DFT results

r2SCAN predicts that Al₂GeS in I4̄2d (-1.5% biaxial strain in (110), no Poisson relaxation) has a computed minimum direct band gap of 1.754 eV.
HSE06 predicts that CoNSc₃ in Pm3̄m has an enthalpy of formation of -0.95 eV per atom.
PBEsol gives rutile-type O₂Os (applied [110]–[001] shear of +1.8%) an e-ph coupling constant of 0.510 and an electronic mean free path ℓ at 300 K of 6.537 nm.
SevenNet-l3i5 (machine-learned potential) gives ordered Hf₀.₇₅Ti₀.₂₅Zn in Im3̄m a bulk modulus B_0 of 119 GPa.
r2SCAN gives Na2SrSbH in P4/mmm a directional harmonic mean hole mass ⟨1/m_h*⟩⁻¹ of 0.288 mₑ.
rSCAN gives B₆Ti₂W in R3̄m an enthalpy of formation of -0.84 eV per atom.
rVV10 predicts that Br₂PdSe₆ in P1̄ has a volume per atom of 27.1 A^3/atom.
HSE06 gives ordered AuIn₀.₅Ga₀.₅Se₂ in I4̄ a volume per atom of 26.1 A^3/atom.
HSE06 predicts that K2Sn2PSb in P3m1 (on the lattice of Rb2Sn2PSb) has a mean NN distance of 3.025 Å and a d_avg (K site to first-shell neighbours) of 3.877 Å.
N12 gives Ga2AlNP2 in Imm2 (-3% biaxial strain in the (001) plane) a volume per atom of 15.8 A^3/atom.
DD-PBE0 predicts that ordered BaI₀.₅Br₁.₅ in P4̄m2 has a computed minimum direct band gap of 6.380 eV.
HSE06 predicts that Nb₅Sn in Cmmm has a D(E) averaged from about 0.2 eV below to about 0.2 eV above E_F of 0.631 states/eV per atom.
TASK gives ordered Mg₀.₂₅Cd₀.₂₅Zn₀.₅O in R3m a directional harmonic mean hole mass ⟨1/m_h*⟩⁻¹ of 0.979 mₑ.
r2SCAN+D3(BJ)-ATM gives O₈PVY₂ in I4̄m2 (remark: doubtful: it includes the strain energy of another functional's geometry) an enthalpy of formation of -3.32 eV per atom.
PBEsol predicts that C₂SiTa₂V in I4mm has a D(E) averaged from about 0.2 eV below to about 0.2 eV above E_F of 0.405 states/eV per atom, a G_VRH of 106.7 GPa, an E_VRH of 273.9 GPa, an elastic tensor component C11 of 401.9 GPa, an elastic tensor component C12 of 202.1 GPa and an elastic tensor component C13 of 97.28 GPa.
HSE06 predicts that Mg3BN3 in P4/mmm (started as Pmmm) has a computed minimum direct band gap of 1.431 eV.
vdW-DF3-opt2 predicts that AuInZr in F4̄3m ((111) in-plane biaxial strain of -0.75%) has a strain energy of 1.758 meV per atom and a mean in-plane stress (negative in compression) of -1.609 GPa.
LAK predicts that Al₅As₂NPSb in Cm (remark: doubtful: it includes the strain energy of another functional's geometry) has an enthalpy of formation of -0.50 eV per atom.
PBEsol predicts that CsRb2PF6 in R3 has a volume per atom of 20.4 A^3/atom.
r2SCAN+SOC predicts that Sc2RuCd2 in I4/mmm (on the lattice of Sc2RuZn2) has a D(E) averaged from about 0.2 eV below to about 0.2 eV above E_F of 0.354 states/eV per atom.
revPBE0+SOC gives Li2TaNbO6 in Amm2 (+0.5% biaxial strain in the (001) plane) a computed minimum direct band gap of 5.907 eV.
DD-r2SCANH gives CrCuO₂ in Cmcm (under 4.5 GPa pressure) a total magnetic moment per atom of 0.00 Bohr magnetons per atom.
G0W0+BSE predicts that Be₄O₇Te in F4̄3m has a binding energy E_bind of the lowest momentum-direct exciton of 0.597 eV and an index of refraction at 589 nm (excitons included) of 1.694.
r2SCAN+D3(BJ) predicts that CsRbNa2Cd2O4 in Cm has an ε(0) of 11.4.